crystal & space group & system & functional & remark & result & measured \\
\hline
Sc$_3$Br$_2$ClI$_6$ & Cm, No. 8 & - & rVV10 & - & volume per atom 40.9 A^3/atom & - \\
BeLi2SnS4 & I-4 & - & PET-OMat-S (machine-learned potential) & without LO-TO splitting & highest optical phonon frequency at Γ 502 1/cm & - \\
ordered GaP$_{0.6}$Sb$_{0.4}$ & R3m, No. 160 & (11$\bar{2}$0) in-plane biaxial strain of +3% & PET-OMat-S (machine-learned potential) & - & elastic strain energy 16.59 meV/atom; mean biaxial stress (tension positive) 3.441 GPa & - \\
Hf2TaRu & P4/mmm & - & rSCAN & - & density of states N(E) averaged over approximately E$_F$ ± 0.2 eV 0.841 states/eV per atom; avg. Fermi velocity v$_F$ 4.456 10⁵ m/s & - \\
PbTi2SnO6 & R3m & - & r2SCAN & doubtful: the cells may differ in a second way, such as a distortion that only some of them made, so their differences needn't come from the stated change & calculated lowest direct bandgap 2.084 eV & - \\
hexagonal ZnTe & P6$_3$mc, No. 186 & (10$\bar{1}$0) in-plane biaxial strain of -2.4% & r2SCAN & - & static k value 9.9 & unstrained ZnTe (sphalerite, F-43m): static permittivity = 9.67 \\
BaPdNiSi & R3m, No. 160 & - & HSE06 & without LO-TO splitting & highest optical phonon frequency at Γ 301 1/cm & - \\
Sr$_2$AuCuAs$_2$ & P$\bar{6}$m2, No. 187 & - & PBEsol & - & elastic constant C$_{44}$ 33.16 GPa; Voigt-Reuss-Hill Poisson ratio ν$_{VRH}$ 0.256; polycrystalline longitudinal sound velocity 3.998 km/s; transverse acoustic velocity v$_T$ in polycrystalline form 2.291 km/s; Debye temperature Θ$_D$ from the average sound velocity 266.4 K & - \\
CuAl5O8 & F-43m & - & PBEsol & doubtful & hole conductivity effective mass (directional harmonic mean) 6.534 m_e & - \\
ordered Si$_{0.5}$Ge$_{0.5}$S$_2$ & I4$_1$/a, No. 88 & - & HSE06+D3(BJ) & - & lowest zone-centre optic mode frequency (negative when imaginary) 46.83 1/cm & - \\
YCs2BiSeS3 & Pm & - & PBEsol & - & formation energy from the elements -1.34 eV/atom & - \\
Ta$_4$NbV$_2$ & Cmmm, No. 65 & - & BLYP & doubtful: it includes the strain energy of another functional's geometry & formation energy from the elements 0.06 eV/atom & - \\
CaMgSe$_2$ & P4/mmm, No. 123 & - & PBEsol & - & volume per atom 23.0 A^3/atom & - \\
ordered K$_2$NaAs$_{0.5}$Sb$_{0.5}$ & P$\bar{6}$m2, No. 187 & - & r2SCAN & without LO-TO splitting & highest optical phonon frequency at Γ 172 1/cm & - \\
ScAl$_2$Si & I$\bar{4}$m2, No. 119 & - & r2SCAN & - & density of states N(E) averaged over approximately E$_F$ ± 0.2 eV 0.322 states/eV per atom; avg. Fermi velocity v$_F$ 6.743 10⁵ m/s; free-carrier plasma energy averaged over all directions 5.120 eV; ħω_p,ab 5.164 eV; ω$_p$ ∥ c 5.032 eV; direction-averaged ρλ 14.31 10⁻¹⁶ Ω m² & - \\
Hf$_2$VC & P6$_3$/mmc, No. 194 & - & PBEsol & - & elastic constant C$_{13}$ 87.53 GPa; elastic constant C$_{33}$ 218.3 GPa; elastic constant C$_{44}$ 39.92 GPa; largest single-site spin moment (m$_{max}$) 0.953 μB; Voigt-Reuss-Hill Poisson ratio ν$_{VRH}$ 0.339; polycrystalline longitudinal sound velocity 4.364 km/s & - \\
AgCuZnSiTe$_4$ & I$\bar{4}$, No. 82 & - & PET-OMat-S (machine-learned potential) & - & incompressibility 44 GPa & - \\
AlGaTe3 & Cc & -2% biaxial strain in the (100) plane & PBEsol & without LO-TO splitting & highest optical phonon frequency at Γ 337 1/cm & - \\
HfTi2Si6 & C222 & - & PBEsol+DMFT & - & largest paramagnetic-state d-shell local moment at long times 0.053 μB; largest equal-time local magnetic moment of any d shell 1.627 μB; quasiparticle mass enhancement factor m*/m$_b$ 1.072 & - \\
Zr$_6$N$_2$O & P$\bar{3}$1m, No. 162 & - & PBEsol & - & elastic constant C$_{33}$ 312.2 GPa; elastic constant C$_{44}$ 45.32 GPa; Voigt-Reuss-Hill Poisson ratio ν$_{VRH}$ 0.316; polycrystalline longitudinal sound velocity 6.101 km/s; transverse acoustic velocity v$_T$ in polycrystalline form 3.163 km/s; Debye temperature Θ$_D$ from the average sound velocity 419.3 K & - \\
ordered SnCdSe$_{1.5}$Te$_{0.5}$ & Pm, No. 6 & - & PBEsol & without LO-TO splitting & highest optical phonon frequency at Γ 161 1/cm & - \\
MgYAuCu & F-43m & - & PET-OMat-S (machine-learned potential) & - & formation energy from the elements -0.50 eV/atom & - \\
Sc$_2$InTe$_2$S$_2$ & C2/m, No. 12 & - & HSE06 & doubtful: it relaxed to a cell whose proportions differ from the given one's by over 8% & formation energy from the elements -1.33 eV/atom & - \\
Cs$_2$TeCl$_4$I$_2$ & I4/mmm, No. 139 & - & r2SCAN & - & static k value 8.5 & - \\